We ran LAK on r²SCAN geometries on an O atom (bonded to 3 In; 3.80 Å from the defect) at an O vacancy holding two H (charge +2; as one H on metal and a hydroxyl; the missing O was bonded to 1 In, 1 Ga and 1 Zn; nearest metals Zn at 1.9 Å, In at 2.1 Å, Ga at 2.7 Å, Zn at 3.4 Å and Zn at 3.4 Å) in underdense amorphous InGaZnO4 of density 5.53 g/cm³ (remark: such values missed their lab check; a learned potential made the glass) and found that its ¹⁷O quadrupole coupling constant (C_Q) is 3.91 MHz.